Simulation summary

- trigonal NaK3Se2O8: DFT (r2SCAN) (remark: doubtful) harmonic average of the effective mass of holes over crystal directions 5.717 m_e
- Mn2CoPtNi12 (I4/mmm): DFT-PBE E_f -0.06 eV per atom
- CaMg2, (10-10) film, about 11 Å thick, with Ba for the outermost Ca: DFT-PBE work function Φ 2.49 eV
- Fe (Fm-3m), (111) surface, 7.9 Å film: PET-MAD-S 1.6 (machine-learned potential) surface energy per unit area 2.85 J m⁻²; vs experiment: Fe (α (bcc), Im-3m): mean surface energy 2.2 J/m²
- GaB2As3 (P3m1), Zn substituting for B (site 1 of 4), 1 in 16: DFT (LDA) (remark: doubtful: it includes the strain energy of another functional's geometry) energy of substitution -0.32 eV
- zincblende AlAs(110) surface, 4.1 Å slab: HSE06@PBE calculated direct band gap 2.842 eV; vs experiment: bulk AlAs (zincblende, F-43m): smallest direct gap 2.95 eV (300 K)
- AlGaInAs3 (Cm), In_Ga^0 center, 36-atom simulation cell: DFT-PBE average outward displacement of the defect's nearest neighbors 0.125 Å, maximum atomic displacement in the host lattice 0.133 Å
- monoclinic GaInO3(100) surface (C2/m), 6.4 Å slab: DFT-PBEsol valence band maximum below the vacuum level 6.82 eV
- Ga2Th (P6/mmm), Y_Th center, on 1 of 8 sublattice sites: r2SCAN+SOC (remark: doubtful: it includes the strain energy of another functional's geometry) energy of substitution -0.10 eV
- Ga4TeSSe2 (P3m1): PBEsol+D3 m_e* 0.10 m_e
- TiHfN2(110) surface (P4/mmm), 8.8 Å slab: DFT-PBEsol work function Φ 2.39 eV
- Mo3WS5Se3 (Pm): DFT (LDA) calculated largest eigenvalue gap in the neighborhood of the Fermi level 0.687 eV, calculated highest occupied to lowest unoccupied eigenvalue gap 0.687 eV
- MoCrW2O12 (P4): DFT (LDA) E_f -2.26 eV per atom
- IrCoCl6 (C2), 2D sheet, 2L: hybrid DFT (HSE06) electron affinity χ 4.91 eV
- theta-Al2O3(100) surface, 5.8 Å slab: RPBE valence band maximum below the vacuum level 6.84 eV
- GeS (R3m), neutral H interstitial, 32-atom cell, Ge-rich: DFT-PBEsol energy of formation 1.38 eV
- SnZnI5Br, 2D sheet: PET-OMAD-S (machine-learned potential) (remark: doubtful: the cell and its end members may not have kept one structure) ΔE_mix vs. isostructural 2D ZnSnBr6 and 2D ZnSnI6 2.326 meV/atom
- MoB4 (Immm), neutral Mo vacancy, 25-atom cell: revPBE electronic density of states near the Fermi level (within about 0.4 eV) 0.196 states/eV per atom
- NiPtCo2Fe2(010) surface (Amm2), 3.6 Å slab: DFT-PBEsol magnetization M 1.78 μ_B/atom
- SnSi3O8 (Cmmm): HSE06@PBE calculated largest eigenvalue gap in the neighborhood of the Fermi level 5.044 eV, calculated highest occupied to lowest unoccupied eigenvalue gap 5.044 eV
- Sr6Li2SbAsO12 (R-3): DFT-PBEsol E_f -2.49 eV per atom
- SnAgAu2(001) surface (Cmcm), 7.4 Å slab: DFT (r2SCAN) calculated E_g 0.00 eV
- Al2NiCo(110) surface (P4/mmm), 4.1 Å slab: DFT (LDA) work function Φ 4.85 eV
- SnGe4Te5(010) surface (Cm), 4.2 Å slab: DFT-PBEsol electron affinity χ 4.05 eV